Computed values

bare Ru(0001), ordered monolayer of the carboxylic acid C12H22O2 (R-COOH → RCOO* + ½ H2, R = undec-10-enyl), 5.29 molecules per nm², 1 per cell | r2SCAN+rVV10 on rev-vdW-DF2 geometries (remark: this kind of calculation missed its lab check; such changes were mostly too negative) | ΔΦ: -1.51 eV
pristine Ir(111), ordered monolayer of the thiol C6HF5S (R-SH → RS* + ½ H2, R = pentafluorophenyl), molecular coverage 3.93 nm⁻², 2 per periodic cell | optB88-vdW on rev-vdW-DF2 geometries (remark: this kind of calculation missed its lab check; such changes were mostly too negative; noisy by about 0.05 eV) | ΔΦ: -0.26 eV
uncoated AlN(10-10) substrate, ordered monolayer of the amine C4H11N (R-NH2 → RNH2*, R = butyl), molecular coverage 3.24 nm⁻², 1 per periodic cell | optB88-vdW on rev-vdW-DF2 geometries (remark: this kind of calculation missed its lab check; such changes were mostly too negative; protons moved, so the layer isn't quite the equation's product) | work function shift ΔΦ on coating (vacuum-level step, excluding band bending): -0.29 eV
pristine Al(111), ordered monolayer of the amine C10H6F17N (R-NH2 → RNH2*, R = 1H,1H,2H,2H-perfluorodecyl), molecular coverage 3.63 nm⁻², 1 per periodic cell | BEEF-vdW on rev-vdW-DF2 geometries (remark: this kind of calculation missed its lab check; such changes were mostly too negative; a thicker slab binds a little more weakly) | ΔΦ: -1.24 eV
bare β-Ga2O3(010), ordered monolayer of the carboxylic acid C5H10O2 (R-COOH → RCOO* + H*, R = butyl, H* on a surface anion), 2.91 molecules per nm², 2 per cell | rev-vdW-DF2 (remark: this kind of calculation missed its lab check; such changes were mostly too negative) | work function shift ΔΦ on coating (vacuum-level step, excluding band bending): -1.69 eV
4H-SiC(0001), with one OH on each top Si atom, ordered monolayer of the aminosilane C15H35NSi (O-H* + R-SiMe2(NMe2) → O-SiMe2R* + HNMe2, R = undecyl), 3.05 molecules per nm², 1 per cell | rev-vdW-DF2 (remark: this kind of calculation missed its lab check; on the hexagonally stacked one of this polytype's two terraces; such changes were mostly too negative; the uncoated slab has two close forms, which differ in work function; the reference surface relaxed to a lower form) | work function shift ΔΦ on coating (vacuum-level step, excluding band bending): -0.57 eV
pristine Ni(111), ordered monolayer of C6H6O (R-OH → RO* + ½ H2, R = phenyl), molecular coverage 3.85 nm⁻², 2 per periodic cell | rev-vdW-DF2 (remark: this kind of calculation missed its lab check; such changes were mostly too negative; a ring has leant over, and binds through its carbons) | ΔΦ: -1.44 eV
pristine Re(0001), ordered monolayer of the amine C10H6F17N (R-NH2 → RNH2*, R = 1H,1H,2H,2H-perfluorodecyl), molecular coverage 3.05 nm⁻², 1 per periodic cell | r2SCAN+rVV10 on rev-vdW-DF2 geometries (remark: this kind of calculation missed its lab check; such changes were mostly too negative) | ΔΦ: -1.86 eV
bare (0001) surface of α-Al2O3, ordered monolayer of the phosphonic acid C6H2F5O3P (R-PO(OH)2 → RPO3H* + H*, R = pentafluorophenyl, H* on a surface anion), molecular coverage 2.56 nm⁻², 1 per periodic cell | rev-vdW-DF2 (remark: this kind of calculation missed its lab check; such changes were mostly too negative; protons moved, so the layer isn't quite the equation's product; includes a rearrangement of the surface) | work function shift ΔΦ on coating (vacuum-level step, excluding band bending): 1.16 eV
pristine Ta(110), ordered monolayer of the alcohol C12H26O (R-OH → RO* + ½ H2, R = dodecyl), molecular coverage 4.35 nm⁻², 1 per periodic cell | r2SCAN+rVV10 on rev-vdW-DF2 geometries (remark: this kind of calculation missed its lab check; such changes were mostly too negative) | ΔΦ: -2.46 eV
bare β-Mo2N-type tetragonal W2N(001), ordered monolayer of the carboxylic acid C19H38O2 (R-COOH → RCOO* + ½ H2, R = octadecyl), molecular coverage 3.64 nm⁻², 2 per periodic cell | rev-vdW-DF2 (remark: this kind of calculation missed its lab check; such changes were mostly too negative) | ΔΦ: -1.25 eV
bare Co(0001), ordered monolayer of the carboxylic acid C12H22O2 (R-COOH → RCOO* + ½ H2, R = undec-10-enyl), 4.76 molecules per nm², 1 per cell | optB88-vdW on rev-vdW-DF2 geometries (remark: this kind of calculation missed its lab check; such changes were mostly too negative; noisy by about 0.05 eV) | ΔΦ: -1.18 eV
uncoated θ-TaN(0001) whose outermost layer is Ta, ordered monolayer of the thiol C18H38S (R-SH → RS* + ½ H2, R = octadecyl), molecular coverage 4.48 nm⁻², 1 per periodic cell | r2SCAN+rVV10 on rev-vdW-DF2 geometries (remark: this kind of calculation missed its lab check; such changes were mostly too negative) | ΔΦ: -2.07 eV
Si(110), with one H on each top Si atom, ordered monolayer of the alkyne C8H6 (Si-H* + R-C≡CH → Si-CH=CHR*, R = phenyl), 4.79 molecules per nm², 2 per cell | optB88-vdW on rev-vdW-DF2 geometries (remark: this kind of calculation missed its lab check; such changes were mostly too negative) | work function shift ΔΦ on coating (vacuum-level step, excluding band bending): -0.96 eV
pristine Ti(0001), ordered monolayer of the thiol C18H38S (R-SH → RS* + ½ H2, R = octadecyl), molecular coverage 3.85 nm⁻², 2 per periodic cell | BEEF-vdW on rev-vdW-DF2 geometries (remark: this kind of calculation missed its lab check; r2SCAN+rVV10's magnetism here may be an artefact; such changes were mostly too negative; without spin, though the layer may be magnetic) | ΔΦ: -1.64 eV
(2×1) phase of H on Ge(100) with all dimers doubly occupied (one H per dimer atom), ordered monolayer of the alkene C13H27N (Ge-H* + R-CH=CH2 → Ge-CH2CH2R*, R = 11-aminoundecyl), molecular coverage 3.13 nm⁻², 1 per periodic cell | r2SCAN+rVV10 on rev-vdW-DF2 geometries (remark: this kind of calculation missed its lab check; such changes were mostly too negative) | work function shift ΔΦ on coating (vacuum-level step, excluding band bending): -1.31 eV
bare Pd(111), ordered monolayer of the thiol C12H26S (R-SH → RS* + ½ H2, R = dodecyl), 4.36 molecules per nm², 2 per cell | BEEF-vdW on rev-vdW-DF2 geometries (remark: this kind of calculation missed its lab check; r2SCAN+rVV10's magnetism here may be an artefact; such changes were mostly too negative) | ΔΦ: -1.48 eV
bare tetragonal SrTiO3(001), TiO2-ended, ordered monolayer of the thiol C18H38S (R-SH → RS* + H*, R = octadecyl, H* on a surface anion), molecular coverage 3.3 nm⁻², 1 per periodic cell | rev-vdW-DF2 (remark: this kind of calculation missed its lab check; such changes were mostly too negative) | work function shift ΔΦ on coating (vacuum-level step, excluding band bending): 0.17 eV
uncoated rutile-phase SnO2(110), ordered monolayer of the carboxylic acid C19H38O2 (R-COOH → RCOO* + H*, R = octadecyl, H* on a surface anion), molecular coverage 2.33 nm⁻², 1 per periodic cell | BEEF-vdW on rev-vdW-DF2 geometries (remark: this kind of calculation missed its lab check; sensitive to the slab's thickness; such changes were mostly too negative) | work function shift ΔΦ on coating (vacuum-level step, excluding band bending): -1.87 eV
uncoated rutile-phase GeO2(110), ordered monolayer of the carboxylic acid C7H6O2 (R-COOH → RCOO* + H*, R = phenyl, H* on a surface anion), molecular coverage 4.2 nm⁻², 3 per periodic cell | rev-vdW-DF2 (remark: this kind of calculation missed its lab check; sensitive to the slab's thickness; such changes were mostly too negative) | work function shift ΔΦ on coating (vacuum-level step, excluding band bending): -2.81 eV
pristine Cu(110), ordered monolayer of the phosphonic acid C18H39O3P (R-PO(OH)2 → RPO3H* + ½ H2, R = octadecyl), molecular coverage 4.46 nm⁻², 2 per periodic cell | optB88-vdW on rev-vdW-DF2 geometries (remark: this kind of calculation missed its lab check; such changes were mostly too negative; noisy by about 0.05 eV; a thicker slab binds a little more weakly) | ΔΦ: -0.46 eV
pristine Rh(111), ordered monolayer of the carboxylic acid C3H6O2 (R-COOH → RCOO* + ½ H2, R = ethyl), molecular coverage 4.6 nm⁻², 2 per periodic cell | r2SCAN+rVV10 on rev-vdW-DF2 geometries (remark: this kind of calculation missed its lab check; such changes were mostly too negative) | ΔΦ: -1.54 eV
bare WC(0001), ending in W, ordered monolayer of the thiol C12H26S (R-SH → RS* + ½ H2, R = dodecyl), molecular coverage 5.47 nm⁻², 2 per periodic cell | r2SCAN+rVV10 on rev-vdW-DF2 geometries (remark: this kind of calculation missed its lab check; such changes were mostly too negative) | ΔΦ: -2.72 eV
bare RuAl(110), ordered monolayer of the carboxylic acid C3H6O2 (R-COOH → RCOO* + ½ H2, R = ethyl), 3.19 molecules per nm², 2 per cell | optB88-vdW on rev-vdW-DF2 geometries (remark: this kind of calculation missed its lab check; r2SCAN+rVV10's magnetism here may be an artefact; such changes were mostly too negative; noisy by about 0.05 eV) | ΔΦ: -1.01 eV